Crystal & Case & Theory & Remark & Result \\
\hline
short-circuited metal-insulator-metal stack (metal: Pt(111), insulator: wurtzite AlN(0001)) & 8 cation planes thick, fcc Pt strained to fit the film, abrupt single-domain model, with 1/3 N added for each outermost cation at its top interface, polarized toward the top interface & LDA on r²SCAN+rVV10 geometries & not checked against measurements; an electrode reconstructed; an electrode reconstructed in the reference capacitor; includes any change in the interface's reconstruction & ΔE(stoichiometric → N-rich interface), with N taken from N2 at 0 K, uncorrected 0.72 eV per N added \\
gas-phase protonolysis TS for SiCl2(NH2)2 + NH3 → SiCl(NH2)3 + HCl & on the singlet potential energy surface & ωB97X-D3(BJ) & - & H···Cl separation in the nascent bond 1.55 Å; Mayer bond index for the forming H-Cl bond 0.58 \\
an extra Fe atom in organosilicate glass (SiCOH) with CH2 as a quarter of its bridges & charge +1, mean over cells' lowest sites & r²SCAN & the glass is a bond-switching model & QTAIM charge of Fe 0.83 e; total spin magnetic moment 3 μ_B \\
a Si vacancy near the interface of Al2O3 on 4H-SiC(0001) & 5.9 Å into the 4H-SiC from interface 1, the Si face, (0001), of 4H-SiC against Al2O3, at a site bonded to 4 C & TASK & one site in one model; the same calculation in HSE06 missed its lab check & (-1/-2) charge transition level above the VBM of 4H-SiC 1.98 eV; (-2/-3) charge transition level above the VBM of 4H-SiC 2.32 eV; (-3/-4) charge transition level above the VBM of 4H-SiC 2.83 eV \\
alpha-cristobalite SiO2 (101) surface carrying 4.9 × 10¹⁴ single silanols/cm² & band of the O-H stretch of OH bonded to Ga and Si (one mode per cell) at the reacting site after the step Ga-O-H* + HfCl4 → Ga-O-HfCl3* + HCl (earlier: GaMe3 binds at O-H and loses Me as CH4, then H2O replaces the grafted group's Me with OH, releasing CH4 (twice)), lateral cell size 1.6 nm² & r²SCAN+rVV10 & such values missed their lab check in r2SCAN+rVV10; the product may have lower forms & vibrational frequency in the harmonic approximation 3724 cm-1; anharmonic vibrational frequency in the Morse approximation 3535 cm-1; harmonic frequency with H replaced by D 2711 cm-1 \\
amorphous Ga-Zn oxide (Ga:Zn = 5:1) & O atom (bonded to 3 Ga; 2.50 Å from the defect) (the higher in coupling of 2 such) at an O vacancy holding two H (charge +2; as one H on metal and a hydroxyl; the missing O was bonded to 3 Ga; nearest metals Ga at 1.8 Å, Ga at 2.0 Å, Ga at 2.2 Å, Ga at 3.1 Å and Zn at 3.6 Å) & r²SCAN & such values missed their lab check; a learned potential made the glass & C_Q(¹⁷O) 4.31 MHz; EFG asymmetry parameter η 0.21 \\
zero-bias MIM junction of FE ZrO2(111) (Pca2_1) with Ru(0001) on both sides & 6 cation planes thick, hcp Ru strained to fit the film, abrupt single-domain model, polarization counted from cubic fluorite, with 1/2 O removed and 1/2 F added for each outermost cation at its top interface, polarized away from the top interface & r²SCAN+rVV10 & the same calculation in HSE06 missed its lab check & Φn (P pointing away from the interface) 1.41 eV; electron barrier height for polarization directed toward the interface 1.87 eV; Schottky barrier for holes ΦBp (P away from the contact) 2.96 eV; p-type Schottky barrier with polarisation pointing towards the interface 2.50 eV \\
a-InGaZnO4 (cooling rate 3 K/ps) & O atom (bonded to 1 Ga and 2 Zn; 2.83 Å from the defect) at an O vacancy holding one H (charge -1; as H on metal; the missing O was bonded to 2 Ga and 2 Zn; nearest metals Ga at 1.6 Å, Zn at 1.7 Å, Zn at 2.0 Å, Ga at 2.5 Å and Zn at 3.4 Å) & HSE06 on r²SCAN geometries & such values missed their lab check; a learned potential made the glass; it may ionize in a larger cell; metals trap two of the electrons, and in HSE06 such forms are almost never as stable as charge +1 & C_Q(¹⁷O) 4.52 MHz \\